Simulation summary

When CdMnSi (space group P4/nmm) is calculated with HSE06 (remark: not the ground state), the volume is 18.6 Å³/atom.
When CuInF4 (space group P-43m) (under 4 GPa) is calculated with r2SCAN, the volume is 15.7 Å³/atom.